Formula & System & Functional & Remark & Result \\
\hline
amorphous multicomponent oxide with In, Ga and Zn cations in a mole ratio of 1:1:2 & Zn atom (neighbours O at 1.97, 2.00, 2.04 and 2.05 Å; H at 2.11 Å; nearest metal Zn at 2.85 Å; 2.11 Å from the defect) at interstitial H (charge 0; as H on metal; nearest metals Zn at 1.6 Å, Zn at 2.1 Å, Zn at 2.8 Å, Zn at 3.2 Å and In at 3.3 Å) & HSE06 on r2SCAN geometries & a learned potential made the glass; the structure isn't a minimum in HSE06; this form is never the stable one in HSE06 & s-orbital spin population in the atom's PAW sphere -0.006 electrons; p-projected spin density integrated over the atomic PAW sphere -0.006 electrons; on-site d spin population (PAW sphere) 0.018 electrons \\
CH2CN* on Si-terminated NiSi2(111) & - & r2SCAN+rVV10//rev-vdW-DF2 & the same calculation in rev-vdW-DF2 missed its lab check & E_form (ref. CH4(g), NH3(g), H2(g)) 3.31 eV \\
C-substituted SiGe (F-43m, 3.7% C occupancy on the Ge site, 8.7×10²⁰ cm⁻³) & neutral dopants arranged periodically in an ordered alloy, fixed undoped r2SCAN cell, without spin-orbit interaction & DFT (r2SCAN) & not checked against measurements & VBM energy of the doped crystal relative to the pristine VBM, after alignment at the host cores -0.013 eV; band-unfolding weight of the VBM state 96 %; carbon character of the valence band edge 1.1 %; dopant-induced CB edge shift (host-core reference) -0.062 eV; Bloch character retained by the conduction band edge 83 %; C character at the bottom of the conduction band 4.4 % \\
wurtzite-structure GaN containing 8.33 at.% calcium and 8.33 at.% zirconium relative to total cations & unstressed single-domain crystal, disorder represented by a single Ga40Ca4Zr4N48 quasirandom cell & DFT (r2SCAN) & not checked against measurements & piezoelectric stress constant e33 1.07 C m⁻²; piezoelectric stress constant e31 -0.44 C m⁻²; piezoelectric stress constant e15 -0.30 C m⁻²; e31,f -0.82 C m⁻² \\
gas-phase dissociation MoO2Cl2(SMe2) → MoO2Cl(SMe2) + Cl & - & B2GP-PLYP-D3(BJ)//ωB97X-D3(BJ) & not checked against measurements & bond dissociation energy at 0 K 3.56 eV \\
bare RuAl(110) & surface Ru atom (bonded to 6 Al and 4 Ru, and to As of the adsorbate; 0.1 Å above the adsorbate-free surface's top heavy atom) beside intact adsorbed AsH3, coverage 1.00 per nm² & r2SCAN on r2SCAN+rVV10 geometries & at best metastable, as a reacted form is lower & Bader atomic charge q(Ru) in the electronic ground state -1.77 e; net Bader charge of the core-ionized ruthenium atom, core-hole charge included -1.62 e \\
tetragonal polymorph of HfO2 (P42/nmc) with 6.25% of its cation sites taken by Al and 6.25% by V & σ = 0, single SQS configuration, Hf28Al2V2O64 & hybrid DFT (HSE06) & the same calculation in r2SCAN+rVV10 missed its lab check; the tetragonal cell is distorted, and is tetragonal only on average & ⟨ε^S⟩, static relative permittivity 29.8; smallest principal component of the clamped static dielectric tensor 19.6; median principal value of the static relative permittivity tensor, constant strain 33.8; largest principal low-frequency dielectric constant, clamped (fixed strain) 36.0 \\
the reaction Si2H6* → 2 SiH3* on Ru/Si-terminated CsCl-type RuSi(110) & - & rev-vdW-DF2 & this method missed its lab check; it probably has a faster way to split & E_a,app (from the gas-phase reactant) -1.90 eV \\